Computed values

| formula | case | theory | remark | result |
|---|---|---|---|---|
| a free-standing (100) film of 6 cation layers cut from polar orthorhombic (Pca21) Hf0.5Zr0.5O2 | polar axis c, Hf and Zr in alternate planes, 1×2 cell, bare, doped with 2 Nd for Hf and 1 O vacancy per 51 Å² cell, dopants in the middle layers | LDA on r²SCAN+rVV10 geometries | not checked against measurements; the doped film is only metastable; its sign can depend on which middle layer the dopants took | Δ(ΔE_vac) on doping (higher minus lower vacuum-level face of the undoped film) -0.48 eV |
| freestanding ZrO2 membrane with (101) faces and 6 cation layers, derived from the tetragonal P42/nmc polymorph | indexed on a 3.6 × 3.6 × 5.2 Å cell, with 2 H2O taken up on each face, doped with 2 Y for Zr and 1 O vacancy per 45 Å² cell, dopants in the second cation layer | LDA on r²SCAN+rVV10 geometries | not checked against measurements; includes a lasting rearrangement of the host; sensitive to the arrangement of H | vacuum-level offset of the doped film minus that of the undoped film (dopant-side face relative to the opposite face) -0.63 eV |
| unsupported (001) nanosheet comprising 6 cationic layers of orthorhombic Pca21-ZrO2 | polar axis c, 1×2 cell, with 2 × (OH⁻ added on the positive face and H⁺ added on the negative face), doped with 1 La for Zr and 1 F for O per 53 Å² cell, dopants in the outermost cation layer at the polarization's positive face | PBEsol on r²SCAN+rVV10 geometries | not checked against measurements; sensitive to the arrangement of H | ΔE_vac(doped) − ΔE_vac(undoped) with ΔE_vac taken as positive minus negative polar face 0.12 eV |
| unsupported (111) nanosheet comprising 6 cationic layers of orthorhombic Pca21-Hf0.5Zr0.5O2 | polar axis c, Hf and Zr in alternate planes, with 1 × (OH⁻ added on the positive face and H⁺ added on the negative face), doped with 2 Y for Hf and 1 O vacancy per 45 Å² cell, dopants in the outermost cation layer at the polarization's positive face | r²SCAN+rVV10 | not checked against measurements; includes a lasting rearrangement of the host; sensitive to the arrangement of H | ΔE_vac(doped) − ΔE_vac(undoped) with ΔE_vac taken as positive minus negative polar face -0.91 eV |
| unsupported (111) nanosheet comprising 6 cationic layers of orthorhombic Pca21-ZrO2 | polar axis c, with 1 × (OH⁻ added on the positive face and H⁺ added on the negative face), doped with 1 Al for Zr and 1 interstitial H per 46 Å² cell, dopants in the middle layers | LDA on r²SCAN+rVV10 geometries | not checked against measurements; sensitive to the arrangement of H; its sign can depend on which middle layer the dopants took | ΔE_vac(doped) − ΔE_vac(undoped) with ΔE_vac taken as positive minus negative polar face -0.14 eV |
| free-standing wz-ZnO(0001) (bulk space group P6_3mc, thickness of 7 cation layers) | 2×2 cell, with 2 × (OH⁻ added on the positive face and H⁺ added on the negative face), doped with 1 Mg for Zn per 36 Å² cell, dopants in the middle layers | PBEsol on r²SCAN+rVV10 geometries | not checked against measurements; sensitive to the arrangement of H; its sign can depend on which middle layer the dopants took | ΔE_vac(doped) − ΔE_vac(undoped) with ΔE_vac taken as positive minus negative polar face 0.02 eV |
| a free-standing (0001) film of 7 cation layers cut from wurtzite (P63mc) GaN | 2×2 cell, with 3 × (OH⁻ added on the positive face and H⁺ added on the negative face), doped with 1 Sc for Ga per 35 Å² cell, dopants in the outermost cation layer at the polarization's negative face | r²SCAN+rVV10 | not checked against measurements; sensitive to the arrangement of H | ΔE_vac(doped) − ΔE_vac(undoped) with ΔE_vac taken as positive minus negative polar face -0.06 eV |
| a free-standing (111) film of 6 cation layers cut from polar orthorhombic (Pca21) ZrO2 | polar axis c, with 1 × (OH⁻ added on the positive face and H⁺ added on the negative face), doped with 1 Sr for Zr and 1 O vacancy per 46 Å² cell, dopants in the outermost cation layer at the polarization's positive face | r²SCAN on r²SCAN+rVV10 geometries | not checked against measurements; includes a lasting rearrangement of the host; sensitive to the arrangement of H | ΔE_vac(doped) − ΔE_vac(undoped) with ΔE_vac taken as positive minus negative polar face -0.84 eV |
| freestanding HfO2 membrane with (101) faces and 6 cation layers, derived from the tetragonal P42/nmc polymorph | indexed on a 3.6 × 3.6 × 5.2 Å cell, with 2 H2O taken up on each face, doped with 2 Al for Hf and 1 O vacancy per 45 Å² cell, dopants in the second cation layer at the face with the lower vacuum level before doping | PBEsol on r²SCAN+rVV10 geometries | not checked against measurements; includes the doped film's leaving its phase; sensitive to the arrangement of H | Δ(ΔE_vac) on doping (higher minus lower vacuum-level face of the undoped film) 2.33 eV |
| freestanding Hf0.5Zr0.5O2 membrane with (101) faces and 6 cation layers, derived from the tetragonal P42/nmc polymorph | indexed on a 3.6 × 3.6 × 5.2 Å cell, Hf and Zr in alternate planes, with 2 H2O taken up on each face, doped with 1 Sr for Hf and 1 O vacancy per 45 Å² cell, dopants in the second cation layer at the face with the higher vacuum level before doping | r²SCAN on r²SCAN+rVV10 geometries | not checked against measurements; includes a lasting rearrangement of the host; sensitive to the arrangement of H | Δ(ΔE_vac) on doping (higher minus lower vacuum-level face of the undoped film) -1.54 eV |
| a free-standing (001) film of 6 cation layers cut from polar orthorhombic (Pca21) ZrO2 | polar axis c, 1×2 cell, with 2 × (OH⁻ added on the positive face and H⁺ added on the negative face), doped with 2 Lu for Zr and 1 O vacancy per 53 Å² cell, dopants in the middle layers | PBEsol on r²SCAN+rVV10 geometries | not checked against measurements; the doped film is only metastable; includes a rearrangement of a face; sensitive to the arrangement of H; its sign can depend on which middle layer the dopants took | ΔE_vac(doped) − ΔE_vac(undoped) with ΔE_vac taken as positive minus negative polar face -1.30 eV |
| free-standing (001) slab of monoclinic (P21/c) Hf0.5Zr0.5O2 with 6 cation layers | Hf and Zr in alternate planes, 2×1 cell, bare, doped with 1 Ge for Hf per 53 Å² cell, dopants in the middle layers | r²SCAN on r²SCAN+rVV10 geometries | not checked against measurements; its sign can depend on which middle layer the dopants took | Δ(ΔE_vac) on doping (higher minus lower vacuum-level face of the undoped film) 0.18 eV |
| a free-standing (0001) film of 7 cation layers cut from wurtzite (P63mc) ZnO | 2×2 cell, with 2 × (OH⁻ added on the positive face and H⁺ added on the negative face), doped with 2 N for O and 1 O vacancy per 36 Å² cell, dopants in the outermost cation layer at the polarization's negative face | r²SCAN on r²SCAN+rVV10 geometries | not checked against measurements; sensitive to the arrangement of H | ΔE_vac(doped) − ΔE_vac(undoped) with ΔE_vac taken as positive minus negative polar face -0.40 eV |
| a free-standing (001) film of 6 cation layers cut from polar orthorhombic (Pca21) Hf0.5Zr0.5O2 | polar axis c, Hf and Zr in alternate planes, 1×2 cell, with 2 × (OH⁻ added on the positive face and H⁺ added on the negative face), doped with 2 Sc for Hf and 1 O vacancy per 53 Å² cell, dopants in the outermost cation layer at the polarization's positive face | r²SCAN+rVV10 | not checked against measurements; includes a lasting rearrangement of the host; sensitive to the arrangement of H | ΔE_vac(doped) − ΔE_vac(undoped) with ΔE_vac taken as positive minus negative polar face 0.34 eV |
| free-standing wz-AlN(0001) (bulk space group P6_3mc, thickness of 7 cation layers) | 2×2 cell, with 3 × (OH⁻ added on the positive face and H⁺ added on the negative face), doped with 1 Lu for Al per 33 Å² cell, dopants in the outermost cation layer at the polarization's negative face | LDA on r²SCAN+rVV10 geometries | not checked against measurements; sensitive to the arrangement of H | ΔE_vac(doped) − ΔE_vac(undoped) with ΔE_vac taken as positive minus negative polar face -0.31 eV |
| free-standing (-111) slab of monoclinic (P21/c) Hf0.5Zr0.5O2 with 6 cation layers | Hf and Zr in alternate planes, with 2 H2O taken up on each face, doped with 1 Si for Hf per 44 Å² cell, dopants in the middle layers | PBEsol on r²SCAN+rVV10 geometries | not checked against measurements; sensitive to the arrangement of H; its sign can depend on which middle layer the dopants took | Δ(ΔE_vac) on doping (higher minus lower vacuum-level face of the undoped film) -0.43 eV |
| a free-standing (101) film of 6 cation layers cut from tetragonal (P42/nmc) ZrO2 | indexed on a 3.6 × 3.6 × 5.2 Å cell, with 2 H2O taken up on each face, doped with 1 Si for Zr per 45 Å² cell, dopants in the second cation layer | r²SCAN+rVV10 | not checked against measurements; sensitive to the arrangement of H | vacuum-level offset of the doped film minus that of the undoped film (dopant-side face relative to the opposite face) 0.30 eV |
| a free-standing (001) film of 6 cation layers cut from polar orthorhombic (Pca21) Hf0.5Zr0.5O2 | polar axis c, Hf and Zr in alternate planes, 1×2 cell, with 2 × (OH⁻ added on the positive face and H⁺ added on the negative face), doped with 1 Ca for Hf and 1 O vacancy per 53 Å² cell, dopants in the middle layers | r²SCAN on r²SCAN+rVV10 geometries | not checked against measurements; includes a rearrangement of a face; sensitive to the arrangement of H; its sign can depend on which middle layer the dopants took | ΔE_vac(doped) − ΔE_vac(undoped) with ΔE_vac taken as positive minus negative polar face -0.40 eV |
| unsupported (001) nanosheet comprising 6 cationic layers of orthorhombic Pca21-Hf0.5Zr0.5O2 | polar axis c, Hf and Zr in alternate planes, 1×2 cell, with 2 × (OH⁻ added on the positive face and H⁺ added on the negative face), doped with 1 Be for Hf and 1 O vacancy per 53 Å² cell, dopants in the middle layers | r²SCAN+rVV10 | not checked against measurements; the doped film is only metastable; includes a rearrangement of a face; sensitive to the arrangement of H; its sign can depend on which middle layer the dopants took | ΔE_vac(doped) − ΔE_vac(undoped) with ΔE_vac taken as positive minus negative polar face 0.76 eV |
| unsupported (001) nanosheet comprising 6 cationic layers of orthorhombic Pca21-ZrO2 | polar axis c, 1×2 cell, with 2 × (OH⁻ added on the positive face and H⁺ added on the negative face), doped with 2 Ga for Zr and 1 O vacancy per 53 Å² cell, dopants in the outermost cation layer at the polarization's positive face | LDA on r²SCAN+rVV10 geometries | not checked against measurements; includes a lasting rearrangement of the host; sensitive to the arrangement of H | ΔE_vac(doped) − ΔE_vac(undoped) with ΔE_vac taken as positive minus negative polar face -0.27 eV |
| free-standing wz-GaN(0001) (bulk space group P6_3mc, thickness of 7 cation layers) | 2×2 cell, with 3 × (OH⁻ added on the positive face and H⁺ added on the negative face), doped with 1 In for Ga per 35 Å² cell, dopants in the middle layers | r²SCAN on r²SCAN+rVV10 geometries | not checked against measurements; sensitive to the arrangement of H; its sign can depend on which middle layer the dopants took | ΔE_vac(doped) − ΔE_vac(undoped) with ΔE_vac taken as positive minus negative polar face -0.11 eV |
| free-standing wz-AlN(0001) (bulk space group P6_3mc, thickness of 7 cation layers) | 2×2 cell, with 3 × (OH⁻ added on the positive face and H⁺ added on the negative face), doped with 1 In for Al per 33 Å² cell, dopants in the outermost cation layer at the polarization's positive face | r²SCAN+rVV10 | not checked against measurements; sensitive to the arrangement of H | ΔE_vac(doped) − ΔE_vac(undoped) with ΔE_vac taken as positive minus negative polar face 0.05 eV |